Computed values

ZnBa2O3 [C2/c], Au_Zn defect, 1 out of 4; r²SCAN+rVV10 (remark: doubtful: it includes the strain energy of another functional's geometry); energy of substitution 3.81 eV
Cu4RhSc [F-43m], Lu_Sc defect, 1 out of 4; rev-vdW-DF2 (remark: doubtful: it includes the strain energy of another functional's geometry); energy of substitution -0.03 eV
Pd3NaGe2 [Imma], Cu_Pd defect (site 2 of 2), 1 out of 18; SevenNet-0 (machine-learned potential); energy of substitution 0.81 eV
Pd7La [Fm-3m], Ce_La defect, 1 out of 4; LDA (remark: doubtful: it includes the strain energy of another functional's geometry); energy of substitution -0.66 eV
AlAgSSe [I212121], Ge_Al defect, 1 out of 8; MACE-MPA-0 (machine-learned potential); energy of substitution 2.37 eV
GaBaGe [P63/mmc], La_Ba defect (site 2 of 2), 1 out of 12; PET-MAD-S 1.6 (machine-learned potential); energy of substitution -0.37 eV
ordered CoGa0.25Al0.75 [Pmmm], Fe_Al defect (site 2 of 2), 1 out of 12; PET-OMat-S (machine-learned potential); energy of substitution 1.16 eV
CaB12Sn [Fm-3m], N_B defect, 1 out of 48; PBEsol; energy of substitution 1.27 eV